Calculations on a Si vacancy near the interface of SiO2 on 4H-SiC(11-20) (2.3 Å from interface 1, 4H-SiC side) with TASK (remark: one site in one model; the defect moves or rebonds away from this site; the same calculation in HSE06 missed its lab check) yield a Fermi level above the 4H-SiC VBM at which charge states +2 and +1 have equal formation energy of 0.84 eV and a Fermi level above the 4H-SiC VBM at which charge states -1 and -2 have equal formation energy of 1.37 eV.